Computed values

compound	case	theory	closest Ta-Si approach [Å]	closest Ta-Ti approach [Å]	Q_Bader of solute Ta [e]	dilation normal to the GB plane relative to the clean GB [Å]
Ta substituting for Si at the (113) twin boundary in C54 TiSi2	2.79 solute atoms per nm², with a the shortest axis and c the longest	DFT (r2SCAN)	2.69	2.80	0.59	0.15